Simulation summary

| crystal | symmetry | case | functional | remark | defect formation energy [eV] |
|---|---|---|---|---|---|
| ZrScS | No. 129 | neutral scandium-on-zirconium antisite defect, 24-atom cell, μ_i = μ_i(pure element) | TM | doubtful: it includes the strain energy of another functional's geometry | -0.24 |
| GeSi7 | No. 115 | neutral germanium-on-silicon antisite defect (site 1 of 4), Ge-rich case, periodic cell with 64 atoms | DFT-PBEsol | - | 0.04 |